DFT (r2SCAN) run on oxygen vacancy in low-density amorphous InGaZnO4 (4.75 g/cm³), 168-atom supercell, sample 2, EF at the CBM, referenced to ½O2 (remark: a learned potential made the glass; not checked against measurements) finished: E_form (q = +2, most stable site) = 2.59 eV, E_form (q = 0, most stable site) = 2.62 eV